Hf4Se5S3 [Pm], Pm order with 50% unlike pairs by rVV10 -> ΔE relative to the Pm ordered structure (54% unlike pairs) 0.704 meV atom⁻¹
Pd3PtNi6 [Pm], Pm chemical order, 18% hetero-pairs by r2SCAN+rVV10 (remark: doubtful: it includes the strain energy of another functional's geometry) -> ΔE relative to the Pm ordered structure (54% unlike pairs) -15.11 meV atom⁻¹